Calculated properties

| Formula | Symmetry | System | Theory | Remark | Result |
|---|---|---|---|---|---|
| Zn-on-Si substitutional defect near the amorphous SiO₂/amorphous InGaZnO₄ heterointerface | - | site in the amorphous SiO₂ film, 2.1 Å off interface 2, CN = 4 (O) | r2SCAN meta-GGA | one site in one model; a metastable level in HSE06; includes a wider rearrangement of the stack; not converged with the cell's size; the same calculation in HSE06 missed its lab check | transition level above valence band of amorphous InGaZnO4 (-1/-2) 1.07 eV |
| the reaction Si2Cl6* → SiCl2SiCl3* + Cl* on Si-terminated CoSi2(111) precovered with 3.4 (Cp) per nm² | - | 1.49 nm² cell | rev-vdW-DF2 | this method missed its lab check on clean surfaces' barriers; the surface itself rearranges; the search may have missed a lower arrangement of the layer; the barrier may be too low, as DFT didn't follow the whole path | activation barrier from the adsorbed reactant 1.26 eV; energy of the transition state relative to the gas-phase reactant 0.70 eV |
| reaction SiH3CH3* → CH3* + SiH3* on Si-terminated IrSi(011) (axes b < a < c) precovered with 5.1 F per nm² | - | surface cell area 1.57 nm² | RPBE//rev-vdW-DF2 | not checked against measurements; it may split as it lands | reaction energy (each species adsorbed separately) -0.25 eV |
| amorphous Ga2O3 | - | O atom (bonded to 3 Ga; 2.99 Å from the defect) at interstitial H (charge -1; as a hydroxyl; nearest metals Ga at 2.4 Å, Ga at 2.6 Å, Ga at 2.6 Å, Ga at 2.7 Å and Ga at 2.8 Å) | LAK on r²SCAN geometries | such values missed their lab check; a learned potential made the glass; metals trap two of the electrons; includes a lasting rearrangement of the glass | quadrupole coupling C_Q of ¹⁷O 5.43 MHz |
| subsurface interstitial F under the Mo(100) surface | - | the most weakly bound atom of an adsorbed layer of 10.1 F atoms/nm² (8 per cell), with the others left on the surface, most stable site 2.15 to 4.3 Å deep | RPBE on rescaled rev-vdW-DF2 geometries | the same calculation in rev-vdW-DF2 missed its lab check on pure metals | energy relative to F on the surface 5.58 eV |
| alpha-Al₂O₃ | - | chlorine–nitrogen complex (Cl_{O}–N_{O}), lowest-energy configuration for each charge state | DD-r²SCAN | not checked against measurements | transition level above valence band (+2/+1) 1.89 eV; pressure coefficient of the transition level's height above the valence band (+2/+1) -4 meV/GPa; pressure coefficient of the transition level's depth below the conduction band (+2/+1) 54 meV/GPa |
| wurtzite BeO | P6₃mc, no. 186 | fluorine replacing oxygen (F_{O}), charge state -1 | r2SCAN meta-GGA | such values missed their lab check, which had only other elements; functionals differ on Be's initial-state shifts | initial-state Be 1s binding-energy shift from the perfect crystal (one atom 1.5 Å from the defect's centre) -0.39 eV; initial-state Be 1s binding-energy shift from the perfect crystal (mean over 2 atoms 1.8 Å from the defect's centre) -0.20 eV; initial-state Be 1s binding-energy shift from the perfect crystal (one atom 2.5 Å from the defect's centre, the lower in value of 2 sorts there) -1.24 eV; initial-state Be 1s binding-energy shift from the perfect crystal (mean over 2 atoms 2.5 Å from the defect's centre, the higher in value of 2 sorts there) -0.33 eV; initial-state Be 1s binding-energy shift from the perfect crystal (one atom 2.8 Å from the defect's centre, the lower in value of 2 sorts there) -1.42 eV; initial-state Be 1s binding-energy shift from the perfect crystal (one atom 2.8 Å from the defect's centre, the higher in value of 2 sorts there) -0.52 eV |
| the transition state of the gas-phase ligand exchange MoO2Br2 + SiCl(CH3)3 → MoO2BrCl + SiBr(CH3)3 | - | singlet path | ωB97X-D3(BJ) | - | Mo-Br distance (breaking bond) 2.57 Å; Mo-Br Mayer bond order (breaking bond) 0.69; Si-Cl distance (breaking bond) 2.49 Å; Si-Cl Mayer bond order (breaking bond) 0.48; Mo-Cl distance (forming bond) 2.48 Å; Mo-Cl Mayer bond order (forming bond) 0.62 |
| monoclinic HfO₂ | - | vacancy–lithium complex (V_{Hf}–Liᵢ), charge -1, atom: Hf with 6 O at 2.04 to 2.21 Å, 3.7 Å from the defect | PBEsol ΔSCF on r²SCAN geometries | such values missed their lab check, which had only other elements; the frozen core may make Hf's shifts 10 to 20% too large | core-level Hf 4f binding-energy shift (relative to the perfect crystal) -0.07 eV |
| clean GaN(10-10) | - | band of the antisymmetric Ga-N stretch of N bonded to three Ga and Hf (the 2nd highest in wavenumber of 3 such; 2 modes per cell) at the reacting site after the step Hf(NMe2)4 → Hf(NMe2)3* + NMe2*, cell area 1.0 nm² | r²SCAN+rVV10 | the product may have lower forms | harmonic wavenumber of the band's lowest mode 599 cm-1; harmonic wavenumber of the band's highest mode 629 cm-1; harmonic wavenumber (as seen by a field normal to the surface) 601 cm-1; harmonic wavenumber (as seen by a field parallel to the surface) 608 cm-1 |
| SiH₂Cl₂* → SiH₂Cl* + Cl* step on Si-terminated TaSi₂(10-12) at a N(CH₃)₂ precoverage of 3.9 nm⁻² | - | surface cell area 1.53 nm² | rev-vdW-DF2 | this method missed its lab check on clean surfaces' barriers; the layer rearranges into a higher form than its reference, and a lower one may exist; further bonds break past the saddle | reverse activation barrier from the separately adsorbed products 1.18 eV; energy of the transition state relative to the gas-phase reactant 0.41 eV |
| hydroxylated α-cristobalite SiO₂(101) (single silanols, 4.9 OH/nm²) | - | band of the bend of CH bonded to two C and Hf (mixed with the C-C stretch of CH bonded to two C and Hf; the 3rd highest in wavenumber of 5 such; 2 modes per cell) at the reacting site after the step O-Hf(C5H5)(NMe2)(OH)* + H2O → O-Hf(C5H5)(OH)2* + HNMe2 (earlier: HfCp(NMe2)3 binds at O-H and loses NMe2 as HNMe2, then H2O replaces the grafted group's NMe2 with OH, releasing HNMe2), cell area 1.6 nm² | DFT (PBEsol) | not checked against measurements; the product may have lower forms | infrared intensity (per cell, field normal to the surface) 5.0 km/mol |
| amorphous Si3N4 with 4.3 NH2 and 4.3 NH per nm² | - | band of the rock of CH3 bonded to Si (mixed with the wag of NH2 bonded to Si; the 4th highest in wavenumber of 4 such; one mode per cell) at the reacting site after the step N-H* + SiMe3(NMe2) → N-SiMe3* + HNMe2, 1.2 nm² cell | r²SCAN+rVV10 | such values missed their lab check in r2SCAN+rVV10; one small patch, and a learned potential made the glass; the product may have lower forms | harmonic wavenumber 661 cm-1; harmonic wavenumber with D in place of H 498 cm-1 |
| O vacancy near the o-HfO₂(100)/a-SiO₂ interface | - | 1.9 Å into the amorphous SiO2 from interface 1, total charge 0, reaction: Si-Si + H2O → Si-OH + H-Si | HSE06 hybrid DFT | one path at one site in one model; the bonds that change differ from those named; not checked against measurements | forward barrier 2.28 eV; reverse barrier 1.80 eV; reaction energy (final less initial state) 0.49 eV |
| amorphous oxide of In and Zn in the atomic ratio 1:2 | - | Zn atom (bonded to 4 O; 3.68 Å from the defect) at an O vacancy (charge 0; the missing O was bonded to 1 In and 3 Zn; nearest metals Zn at 1.5 Å, Zn at 1.7 Å, Zn at 1.8 Å, In at 2.8 Å and In at 2.9 Å) | HSE06 on r²SCAN geometries | such values missed their lab check; a learned potential made the glass | quadrupole coupling C_Q of ⁶⁷Zn 14.8 MHz |
| aqueous-phase scission of the germanium–oxygen bond in Ge(OGeH₃)(OH)₂-OGeH₃ (a molecular model for GeO₂) by H₃PO₄ | - | 3 extra explicit H2O, [etchant] = 1 M, associative pathway | LC-ωPBE-D3(BJ)/SMD//B3LYP-D4 | this method missed its lab check; in ωB97M-V/SMD it lies below a neighboring minimum, so is no barrier from that side | Gibbs energy of the first transition state relative to the separated reactants (Ge-O forms and H transfer, 25 °C) 23.4 kJ/mol |